Simulation summary

## Si_Al at the Σ3 (112)[1-10] STGB in CsCl-type RuAl, most open Al substitutional site, solute coverage 1/0.87 nm⁻²
r2SCAN results
remark: not checked against measurements; the host has moments that may be an artifact
segregation energy relative to a substitutional site in bulk RuAl (negative = favorable segregation): 0.26 eV